Ra<sub>2</sub>SeF<sub>2</sub> (I4/mmm) was studied in DFT-r2SCAN, where its volume equals 27 Å³ per atom.